Calculated properties

gas-phase reaction ZrCl3(OEt) → ZrCl3(OH) + C2H4
functional: r²SCAN-D4//PBE0-D3(BJ)
remark: not checked against measurements
single-step enthalpy barrier at 298 K: 237.3 kJ/mol

gas-phase reaction Al(NMe2)3 → AlH(NMe2)2 + MeN=CH2
functional: ωB97M(2)//PBE0-D3(BJ)
remark: not checked against measurements
single-step enthalpy barrier at 298 K: 185.0 kJ/mol

conversion of CuI(g) and CH3(g) into Cu(g) and CH3I(g) via abstraction
functional: PW6B95-D3(BJ)//ωB97X-D3(BJ)
remark: the same calculation in ωB97M-V missed its lab check on activation energies; the saddle lies below the separated products
enthalpy barrier at 298 K with respect to the free reactants on the doublet potential energy surface: 7.7 kJ/mol

gas-phase reaction SeH(iPr) → SeH2 + propene
functional: CCSD(T)//PBE0-D3(BJ)
remark: not checked against measurements
single-step enthalpy barrier at 298 K: 238.8 kJ/mol

gas-phase reaction In(OEt)3 → In(OH)(OEt)2 + C2H4
functional: ωB97M-V//PBE0-D3(BJ)
remark: not checked against measurements
single-step enthalpy barrier at 298 K: 253.9 kJ/mol
Gibbs free energy of activation at 298 K and 1 bar (one step): 251 kJ/mol
Gibbs free energy of activation at 500 K and 1 bar (one step): 249 kJ/mol
Gibbs free energy of activation at 700 K and 1 bar (one step): 247 kJ/mol

the gas-phase reaction Si2H6 → SiH2 + SiH4
functional: ωB97M-V
remark: this method missed its lab check; the saddle lies below the separated products
single-step enthalpy barrier at 298 K: 174.4 kJ/mol
Gibbs free energy of activation at 298 K and 1 bar (one step): 171 kJ/mol
Gibbs free energy of activation at 500 K and 1 bar (one step): 169 kJ/mol
Gibbs free energy of activation at 700 K and 1 bar (one step): 168 kJ/mol
one-step entropy change on activation at 298 K and 1 bar: 12 J/(mol K)

gas-phase reaction Bi(NEt2)3 + NH3 → Bi(NH2)(NEt2)2 + HNEt2
functional: ωB97M(2)//PBE0-D3(BJ)
remark: not checked against measurements; the barrier from the reactants' complex may be much higher
single-step enthalpy of the transition state relative to separated reactants at 298 K: 59.3 kJ/mol

gas-phase reaction Ti(OiPr)4 → TiH(OiPr)3 + Me2CO
functional: ωB97M(2)//PBE0-D3(BJ)
remark: not checked against measurements; the saddle lies below the separated products
single-step enthalpy barrier at 298 K: 190.2 kJ/mol

gas-phase ligand-exchange reaction TiCl4 + SiH(CH3)3 → TiHCl3 + SiCl(CH3)3
functional: ωB97M-V//ωB97X-D3(BJ)
remark: not checked against measurements
activation enthalpy at 298 K relative to the separated reactants on the singlet surface: 97.6 kJ/mol

the gas-phase addition MoO2Br2 + H2 → Mo(OH)2Br2
functional: CCSD(T)//ωB97X-D3(BJ)
remark: not checked against measurements; its basis overbinds saddles with such heavy atoms, so the barrier is probably too low
activation enthalpy at 298 K relative to the separated reactants on the singlet surface: 208.6 kJ/mol

the gas-phase silylation TaI5 + SiH2Cl2 → Ta(SiHCl2)I4 + HI
functional: r²SCAN-D4//ωB97X-D3(BJ)
remark: not checked against measurements
activation enthalpy at 298 K relative to the separated reactants on the singlet surface: 103.9 kJ/mol

gas-phase reaction Mo(NtBu)2(Me-amd)2 + NH3 → Mo(NtBu)2(NH2)(Me-amd) + HMe-amd, Me-amd: N,N'-dimethylacetamidinato
functional: PBE0-D3(BJ)//ωB97M-V
remark: not checked against measurements; the saddle lies below the separated products; the barrier from the reactants' complex may be much higher
single-step enthalpy of the transition state relative to separated reactants at 298 K: 14.4 kJ/mol

gas-phase reaction LaH3 + NH3 → LaH2(NH2) + H2
functional: PBE0-D3(BJ)
remark: not checked against measurements; the reactants first form a complex; the barrier from the reactants' complex may be much higher
single-step enthalpy of the transition state relative to separated reactants at 298 K: -70.9 kJ/mol
single-step activation entropy from isolated reactants at T = 298 K, p = 1 bar: -136 J/(mol K)

reaction of TaBr5 with SiH2Cl2 to form Ta(SiHCl2)Br4 and HBr in the gas phase
functional: PW6B95-D3(BJ)//ωB97X-D3(BJ)
remark: not checked against measurements
activation enthalpy at 298 K relative to the separated reactants on the singlet surface: 125.9 kJ/mol

reaction of SnCl4 with Si2H6 to form Sn(SiH3)Cl3 and SiH3Cl in the gas phase
functional: ωB97M-V//ωB97X-D3(BJ)
remark: not checked against measurements
activation enthalpy at 298 K relative to the separated reactants on the singlet surface: 167.2 kJ/mol

gas-phase reaction GaF3 + H2O → GaF2(OH) + HF
functional: PBE0-D3(BJ)
remark: not checked against measurements; the saddle lies below the separated products; the reactants first form a complex; the barrier from the reactants' complex may be much higher
single-step enthalpy of the transition state relative to separated reactants at 298 K: -36.0 kJ/mol
single-step activation entropy from isolated reactants at T = 298 K, p = 1 bar: -137 J/(mol K)

the gas-phase reaction Se(OiPr)2 + NH3 → Se(NH2)(OiPr) + iPrOH
functional: ωB97M-V
remark: not checked against measurements; the barrier from the reactants' complex may be much higher
single-step enthalpy of the transition state relative to separated reactants at 298 K: 140.4 kJ/mol
one-step free-energy barrier at T = 298 K and p = 1 bar, measured from the isolated reactants: 186 kJ/mol
one-step free-energy barrier at T = 500 K and p = 1 bar, measured from the isolated reactants: 218 kJ/mol
one-step free-energy barrier at T = 700 K and p = 1 bar, measured from the isolated reactants: 249 kJ/mol
single-step activation entropy from isolated reactants at T = 298 K, p = 1 bar: -154 J/(mol K)

the gas-phase reaction Al(CH3CH(CH2)CH3)2F → Al(CH3CH(CH2)CH3)(CH3)F + CH3CHCH2
functional: r²SCAN-D4//PBE0-D3(BJ)
remark: the same calculation in ωB97M-V missed its lab check on main-group barriers
single-step activation enthalpy at 298 K: 125.8 kJ/mol

homogeneous gas reaction in which RhH(CO)3 oxidatively adds H2O to afford RhH2(OH)(CO)3
functional: PW6B95-D3(BJ)//ωB97X-D3(BJ)
remark: the same calculation in ωB97M-V missed its lab check on activation energies
activation enthalpy at 298 K relative to the separated reactants on the singlet surface: 167.3 kJ/mol

gas-phase reaction NbCl5 + HI → NbCl4I + HCl
functional: PBE0-D3(BJ)//ωB97X-D3(BJ)
remark: the same calculation in ωB97M-V missed its lab check on activation energies
activation enthalpy at 298 K relative to the separated reactants on the singlet surface: 14.3 kJ/mol

gas-phase reaction Ir(MeCp)(cod) → IrH(cod) + cyclo[C(CH2)CHCHCHCH], cod: 1,5-cyclooctadiene
functional: optB88-vdW//PBE0-D3(BJ)
remark: the same calculation in ωB97M-V missed its lab check on main-group barriers; the saddle lies below the separated products
single-step activation enthalpy at 298 K: 288.6 kJ/mol

gas-phase reaction InEt → InH + C2H4
functional: r²SCAN-D4//PBE0-D3(BJ)
remark: not checked against measurements; the saddle lies below the separated products
single-step enthalpy barrier at 298 K: 84.1 kJ/mol

gas-phase reaction MoOCl4 + SiH3OH → Mo(OSiH3)(OH)Cl4, second reactant: a molecular model of a lone silanol, in its smallest model; surface modeled: silica
functional: PW6B95-D3(BJ)//ωB97X-D3(BJ) (ωB97X-V for some structures)
remark: not checked against measurements
activation enthalpy at 298 K relative to the separated reactants on the singlet surface: 91.1 kJ/mol

gas-phase reaction Sn(OEt)4 → Sn(OH)(OEt)3 + C2H4
functional: ωB97M-V//PBE0-D3(BJ)
remark: not checked against measurements
single-step enthalpy barrier at 298 K: 253.1 kJ/mol
Gibbs free energy of activation at 298 K and 1 bar (one step): 249 kJ/mol
Gibbs free energy of activation at 500 K and 1 bar (one step): 245 kJ/mol
Gibbs free energy of activation at 700 K and 1 bar (one step): 242 kJ/mol

gas-phase reaction GaCl2(OiPr) → GaCl2(OH) + propene
functional: CCSD(T)//PBE0-D3(BJ)
remark: not checked against measurements
single-step enthalpy barrier at 298 K: 245.3 kJ/mol

gas-phase reaction MoHBr3 → MoBr2 + HBr
functional: PBE0-D3(BJ)//ωB97M-V
remark: not checked against measurements; the products need a change of spin
single-step enthalpy barrier at 298 K: 252.8 kJ/mol

the gas-phase reaction CH3CH2I → C2H4 + HI
functional: ωB97M-V//PBE0-D3(BJ)
remark: this method missed its lab check on main-group barriers
single-step activation enthalpy at 298 K: 228.4 kJ/mol

gas-phase reaction PH2(NiPr2) → PH2(NHiPr) + propene
functional: ωB97M(2)//PBE0-D3(BJ)
remark: not checked against measurements
single-step enthalpy barrier at 298 K: 282.0 kJ/mol

the gas-phase reaction Zr(OEt)4 + H2O → Zr(OH)(OEt)3 + EtOH
functional: r²SCAN-D4//PBE0-D3(BJ)
remark: not checked against measurements; the saddle lies below the separated products; the reactants first form a complex; the barrier from the reactants' complex may be much higher
single-step enthalpy of the transition state relative to separated reactants at 298 K: -21.6 kJ/mol

homogeneous gas reaction IrCl(CO)3 + H → Ir(CO)3 + HCl (abstraction by H)
functional: PBE0-D3(BJ)//ωB97X-D3(BJ)
remark: the same calculation in ωB97M-V missed its lab check on activation energies; strong spin-orbit coupling is left out
enthalpy barrier at 298 K with respect to the free reactants on the doublet potential energy surface: -38.3 kJ/mol

gas-phase reaction GeMe3(NEt2) → GeMe3(NHEt) + C2H4
functional: CCSD(T)//PBE0-D3(BJ)
remark: not checked against measurements
single-step enthalpy barrier at 298 K: 258.2 kJ/mol

gas-phase abstraction Ni(EtCp)2 + OH → Ni(cyclo[C(CHCH3)CHCHCHCH])(EtCp) + H2O
functional: PBE0-D3(BJ)//ωB97X-D3(BJ)
remark: the same calculation in ωB97M-V missed its lab check on activation energies
enthalpy barrier at 298 K with respect to the free reactants on the doublet potential energy surface: -34.3 kJ/mol